Computed values

Compound & System & Method & Remark & Result \\
\hline
fluorine substituting for oxygen in amorphous In2O3 & charge -1, as a fluoride ion, with two electrons trapped near it, with F bonded to In at 2.20 Å, In at 2.23 Å, In at 2.44 Å & r2SCAN & a learned potential made the glass; in a larger cell the conduction band may take its electrons; the ion has left its site, so it's more like an interstitial near a neutral vacancy & highest harmonic LVM wavenumber of the defect in a rigid host 364 1/cm; Bader charge q_Bader of that F -0.81 e \\
oxygen interstitial (O_i) in amorphous In-Zn oxide with In:Zn = 1:2 & charge -2, as an oxide ion, with O bonded to Zn at 1.93 Å, In at 2.12 Å, In at 2.21 Å & r2SCAN & a learned potential made the glass & highest harmonic LVM wavenumber of the defect in a rigid host 542 1/cm; Bader charge q_Bader of that O -1.28 e \\
O-site F dopant in amorphous InGaZnO (In/Ga/Zn = 1/1/4) & charge -1, as a fluoride ion, with two electrons trapped near it, with F bonded to Zn at 2.06 Å, Zn at 2.09 Å, Zn at 2.25 Å, In at 2.42 Å & r2SCAN & a learned potential made the glass & highest harmonic LVM wavenumber of the defect in a rigid host 368 1/cm; Bader charge q_Bader of that F -0.81 e \\
O-site F dopant in amorphous InGaZnO (In/Ga/Zn = 1/2/1) & +1 charge state, F as fluoride coordinated to two Ga atoms at 1.88 and 2.24 Å & r2SCAN & a learned potential made the glass & highest harmonic LVM wavenumber of the defect in a rigid host 433 1/cm; Bader charge q_Bader of that F -0.79 e \\
chlorine incorporated in place of oxygen in an amorphous InGaZnO4 network quenched at 3 kelvin per picosecond & charge -1, as a chloride ion, with two electrons trapped near it, with Cl bonded to Zn at 2.30 Å, Zn at 2.51 Å, In at 2.69 Å & r2SCAN & a learned potential made the glass; the ion has left its site, so it's more like an interstitial near a neutral vacancy & highest harmonic LVM wavenumber of the defect in a rigid host 266 1/cm; Bader charge q_Bader of that Cl -0.66 e \\
substitutional F on the O site in amorphous Ga-Zn-O (Ga:Zn = 1:2) & charge -1, as a fluoride ion, with two electrons trapped near it, with F bonded to Ga at 1.92 Å, Zn at 2.16 Å & r2SCAN & a learned potential made the glass; the ion has left its site, so it's more like an interstitial near a neutral vacancy & highest harmonic LVM wavenumber of the defect in a rigid host 399 1/cm; Bader charge q_Bader of that F -0.79 e \\
substitutional F on the O site in amorphous In-Zn-O (In:Zn = 5:1) & charge -1, as a fluoride ion, with two electrons trapped near it, with F bonded to In at 2.25 Å, In at 2.27 Å, In at 2.28 Å, In at 2.28 Å & r2SCAN & a learned potential made the glass; the ion has left its site, so it's more like an interstitial near a neutral vacancy; in a larger cell the conduction band may take its electrons & highest harmonic LVM wavenumber of the defect in a rigid host 409 1/cm; Bader charge q_Bader of that F -0.81 e \\
interstitial F in a non-crystalline In-Ga-Zn mixed oxide (In:Ga:Zn = 2:3:1 by moles of metal) & charge -1, as a fluoride ion, with F bonded to Ga at 2.06 Å, In at 2.16 Å, Ga at 2.27 Å & r2SCAN & a learned potential made the glass & highest harmonic LVM wavenumber of the defect in a rigid host 402 1/cm; Bader charge q_Bader of that F -0.81 e \\
F on O's site in amorphous In-Ga-Zn oxide (In:Ga:Zn = 10:1:1) & charge -1, as a fluoride ion, with two electrons trapped near it, with F bonded to In at 2.17 Å, In at 2.28 Å, In at 2.32 Å, In at 2.37 Å & r2SCAN & a learned potential made the glass; in a larger cell the conduction band may take its electrons & highest harmonic LVM wavenumber of the defect in a rigid host 400 1/cm; Bader charge q_Bader of that F -0.82 e \\
interstitial O in amorphous In-Zn oxide (In:Zn = 1:1) & charge -2, as an oxide ion, with O bonded to In at 2.17 Å, In at 2.20 Å, In at 2.27 Å, In at 2.36 Å & r2SCAN & a learned potential made the glass & highest harmonic LVM wavenumber of the defect in a rigid host 460 1/cm; Bader charge q_Bader of that O -1.28 e \\
O-site N dopant in amorphous InGaZnO (In/Ga/Zn = 4/2/3) & charge -1, as a nitride ion, with N bonded to Ga at 1.88 Å, Zn at 1.90 Å, In at 2.15 Å, In at 2.33 Å & r2SCAN & a learned potential made the glass & highest harmonic LVM wavenumber of the defect in a rigid host 643 1/cm; Bader charge q_Bader of that N -1.57 e \\
substitutional N on the O site in amorphous In-Zn-O (In:Zn = 1:5) & charge -1, as a nitride ion, with N bonded to Zn at 1.90 Å, Zn at 1.95 Å, Zn at 1.96 Å, Zn at 1.96 Å & r2SCAN & a learned potential made the glass; in a larger cell the conduction band may take its electrons & highest harmonic LVM wavenumber of the defect in a rigid host 645 1/cm; Bader charge q_Bader of that N -1.50 e \\
substitutional F on the O site in amorphous In-Zn-O (In:Zn = 2:1) & charge state +1, fluoride ion, F–In bond lengths 2.20, 2.28 and 2.34 Å & r2SCAN & a learned potential made the glass & highest harmonic LVM wavenumber of the defect in a rigid host 378 1/cm; Bader charge q_Bader of that F -0.81 e \\
substitutional N on the O site in amorphous In-Ga-O (In:Ga = 1:2) & charge -1, as a nitride ion, with N bonded to Ga at 1.80 Å, Ga at 1.84 Å, In at 2.02 Å & r2SCAN & a learned potential made the glass & highest harmonic LVM wavenumber of the defect in a rigid host 867 1/cm; Bader charge q_Bader of that N -1.60 e \\
absorbed moisture (a single H2O, molecular or as two -OH groups) in amorphous indium-gallium-zinc oxide with a metal atom ratio of 1:4:1 & charge 0, as two hydroxyls, with O bonded to Ga at 1.97 Å, In at 2.19 Å, and O bonded to Ga at 1.97 Å, Ga at 2.04 Å, Zn at 2.44 Å & r2SCAN & a learned potential made the glass & highest harmonic LVM wavenumber of the defect in a rigid host 3719 1/cm; mean atoms-in-molecules (AIM) charge of that oxygen -1.29 e \\
chlorine interstitial (Cl_i) in amorphous In-Ga oxide with In:Ga = 1:5 & charge -1, as a chloride ion, with Cl bonded to Ga at 2.38 Å, Ga at 2.56 Å & r2SCAN & a learned potential made the glass & highest harmonic LVM wavenumber of the defect in a rigid host 272 1/cm; Bader charge q_Bader of that Cl -0.66 e \\